First-principles data

Compound; Symmetry; Case; Functional; Work function [eV]
SrCu₂Si; R3̄m; (101̄4) surface plane, Cu termination above SrSi; DFT (r2SCAN); 3.19
NdMgGa; P6̄2m; (101̄0) surface plane, Mg termination above Ga; DFT (r2SCAN); 3.74